compound & case & method & remark & Gibbs free energy of activation ΔG‡ at 25 °C for the greatest climb from the reactants or any previously reached minimum [kJ mol⁻¹] \\
\hline
aqueous-phase reaction of F⁻/NH$_4$⁺ with the low-k OSG model cluster SiF$_3$–CH$_3$ that breaks the Si–C bond & 3 further explicit waters, etchant at 1 mol/L, its parts already together, an alternative to the lowest path found, associative path & DLPNO-CCSD(T)/CBS//B3LYP-D4 plus ωB97M-V/SMD solvation & this method missed its lab check & 138.8 \\